Simulation summary

crystal, space group, case, theory, remark, result
monoclinic HfO2, #14, "Hf-site Hg (Hg_Hf), N↑ − N↓ equivalent to 1 μB at q = -3 and 0 μB at q = -4, higher-lying local minimum at q = -3", DD-r2SCAN + one-dimensional multiphonon theory with HSE06 coupling, "one charge is never the lowest (negative U); it has rearranged away from the named sites; the repulsion is overstated; such values missed their lab check badly, and real capture can be far faster", direct MPE electron capture cross section at 300 K (initial charge -3) 1.3e-21 cm²
β-Si3N4, -, "interstitial Rh atom (Rh_i), μ_tot(q = -2) = 1 μB, μ_tot(q = -3) = 0 μB", DD-r2SCAN + one-dimensional multiphonon theory with HSE06 coupling, "one charge is never the lowest (negative U); the same atoms are lower as another defect; the repulsion is overstated; such values missed their lab check badly, and real capture can be far faster", direct MPE electron capture cross section at 300 K (initial charge -2) 7.3e-20 cm²
4H-SiC, -, "Si-site Ni (Ni_Si), hexagonal Si site, spin moment 2 μB in charge state 0 and 3 μB in charge state -1", DD-r2SCAN + one-dimensional multiphonon theory with HSE06 coupling, "from an extrapolated curve; other routes probably dominate; such values missed their lab check badly, and real capture can be far faster", "direct nonradiative multiphonon hole capture cross section at T = 300 K, initial charge state -1 6.8e-16 cm²"
gallium nitride (GaN), -, "Ga-site Hg (Hg_Ga), μ_tot(q = +1) = 2 μB, μ_tot(q = 0) = 1 μB", DD-r2SCAN + one-dimensional multiphonon theory with HSE06 coupling, "from an extrapolated curve; near or past the s-wave limit, so it only shows fast capture; such values missed their lab check badly, and real capture can be far faster", "direct nonradiative multiphonon hole capture cross section at T = 300 K, initial charge state 0 4.9e-14 cm²"